Calculated properties

Li2HgB2 (P-6m2) by GGA-PBE -> magnetic moment 0.00 μ_B/atom
Rb₃CuC₄ (rubidium copper carbide) (#139) by DD-r2SCANH with spin-orbit coupling -> calculated E_gap 5.06 eV
FeNiSi (iron nickel silicide) (#194) by r2SCAN+rVV10 -> magnetic moment 0.00 μ_B/atom
Pb₂MnF₆ (lead manganese fluoride) (#12) by r2SCAN meta-GGA -> formation energy from the elements -2.64 eV per atom
sodium hexafluoroferrate (#14) by r2SCAN+U -> mass per unit volume 3.22 g/cm³, E_compound − E_competing phases -31 meV per atom
FeAlSb2O8 (P2/m), transition: Néel by r2SCAN+U fit to orders -> mean-field Néel temperature T_N from energy mapping 65 K, paramagnetic Curie temperature θ_p by total-energy mapping of magnetic orders -74 K, magnon bandwidth W from a fit to the energies of magnetic configurations 7 meV, magnon speed from a fit to the energies of magnetic configurations 3.3 km/s
Ba1 I1 K1 Mn1 O6 (#216) by r2SCAN+U -> formation energy from the elements -1.75 eV per atom
diniobium nitride (#164) by r2SCAN meta-GGA -> mass per unit volume 8.08 g/cm³, E_compound − E_competing phases 133 meV per atom, E_coh 6.80 eV per atom, DOS(E_F) 0.40 per eV per atom [experiment: Nb2N (phase not stated): density = 8.08 g/cm³]
CoVO₄ (cobalt vanadium oxide) (#13), treated as non-magnetic by r2SCAN meta-GGA -> mass per unit volume 5.37 g/cm³, E_coh 5.41 eV per atom
cesium nitrate (#160) by r2SCAN+rVV10 -> mass per unit volume 3.63 g/cm³, E_compound − E_competing phases 23 meV per atom, E_coh 3.94 eV per atom [experiment: CsNO3 (α): density = 3.685 g/cm³ (293 K)]
TlAuF₆ (thallium gold fluoride) (#92) by r2SCAN+rVV10 -> G-modulus 18 GPa, elastic modulus (E) 47 GPa
LuCu₅S₄ (lutetium copper sulfide) (#11) by HSE06 hybrid DFT -> calculated E_gap 1.94 eV